## the reaction CH3NHCH2CH2N(CH3)CH3* → CH3N(CH3)CH2CH2NCH3* + H* on Ni/Si-terminated NiSi(111)
rev-vdW-DF2 results
remark: this method missed its lab check
barrier height from the adsorbed reactant to the transition state: 0.68 eV
transition-state energy relative to the gas-phase reactant: -1.19 eV

## the reaction CHCHCH* → CHCHC* + H* on Al-terminated RuAl(100)
rev-vdW-DF2 results
remark: this method missed its lab check
barrier height from the adsorbed reactant to the transition state: 1.54 eV

## CH<sub>2</sub>NH<sub>2</sub>* → CH<sub>2</sub>* + NH<sub>2</sub>* on Mo(111)
rev-vdW-DF2 results
remark: this method missed its lab check
barrier height from the adsorbed reactant to the transition state: 0.85 eV

## loss of one O atom from adsorbed HCO to the Ru(10-11) surface, leaving CH* and O*
RPBE//rev-vdW-DF2 results
barrier height from the adsorbed reactant to the transition state: 0.59 eV

## Br atom transfer from adsorbed AlBr<sub>2</sub>Cl to the Al-terminated Al<sub>3</sub>Ta(110) surface, leaving AlBrCl*
r2SCAN+rVV10//rev-vdW-DF2 results
remark: the same calculation in rev-vdW-DF2 missed its lab check
barrier height from the adsorbed reactant to the transition state: 0.51 eV
transition-state energy relative to the gas-phase reactant: -2.00 eV

## reaction cyclo[C(CH2CH3)CH2CH2CHCH]* → EtCpH* + H* on Al/Ni-terminated NiAl(110), EtCpH: 1-ethylcyclopentadiene
rev-vdW-DF2 results
remark: this method missed its lab check
barrier height from the adsorbed reactant to the transition state: 0.65 eV

## elementary step CH<sub>3</sub>C* → CH<sub>2</sub>C* + H* on β-Mo<sub>2</sub>N(001) (Mo/N termination)
optB88-vdW//rev-vdW-DF2 results
remark: the same calculation in rev-vdW-DF2 missed its lab check
barrier height from the adsorbed reactant to the transition state: 0.37 eV

## decomposition Al(CH<sub>3</sub>)ClF* → Al(CH<sub>3</sub>)F* + Cl* over Al-terminated γ-TiAl(110)
r2SCAN+rVV10//rev-vdW-DF2 results
remark: the same calculation in rev-vdW-DF2 missed its lab check; the slab's lower magnetic state isn't used
barrier height from the adsorbed reactant to the transition state: 0.30 eV
transition-state energy relative to the gas-phase reactant: -1.72 eV

## surface reaction Al(CH<sub>3</sub>)<sub>3</sub>Cl_ads → Al(CH<sub>3</sub>)<sub>2</sub>Cl_ads + CH<sub>3</sub>_ads on Al<sub>3</sub>Ti(110), Al termination
optB88-vdW//rev-vdW-DF2 results
remark: the same calculation in rev-vdW-DF2 missed its lab check
barrier height from the adsorbed reactant to the transition state: 0.32 eV

## elementary step *CH<sub>3</sub>CHCH → *CH<sub>2</sub>CHCH + *H on the Si/Ti-terminated (131) facet of TiSi<sub>2</sub> (C54 structure, a < b < c)
optB88-vdW//rev-vdW-DF2 results
remark: the same calculation in rev-vdW-DF2 missed its lab check
barrier height from the adsorbed reactant to the transition state: 0.34 eV

## the reaction HCOO* → CO2* + H* on Rh(111) precovered with 11.9 F per nm², 1.01 nm² cell
RPBE//rev-vdW-DF2 results
remark: the barrier may be too high, as the path starts above the reactants' lowest state; the saddle is mainly another motion than the bond's breaking
barrier height from the adsorbed reactant to the transition state: 0.78 eV
reverse reaction barrier with respect to separately adsorbed products: 1.69 eV

## surface reaction SiF<sub>3</sub>* → SiF<sub>2</sub>* + F* on the Si-terminated MnP-type RhSi(011) surface (axes b < a < c)
optB88-vdW//rev-vdW-DF2 results
remark: the same calculation in rev-vdW-DF2 missed its lab check
barrier height from the adsorbed reactant to the transition state: 0.16 eV